Within MACE-MPA-0+D3(BJ) (machine-learned potential), MgCd3S2Se2 (space group Fmm2) is found to have a bulk modulus of 50 GPa.
Nb2FeMn (space group Fm-3m) was studied in HSE06, where its density of states within about 0.2 eV of the Fermi level equals 0.611 states/eV per atom, its spin polarisation near the Fermi level equals -12.81 % and its largest spin moment on one atom equals 3.699 μB.
Sr2Al7GaS14 (space group P1) was studied in r²SCAN, where its theoretical band gap equals 2.96 eV.
ZrTiW (space group Imma) was studied in PET-OMat-S (machine-learned potential) (remark: without LO-TO splitting), where its highest zone-center phonon frequency equals 308 cm-1.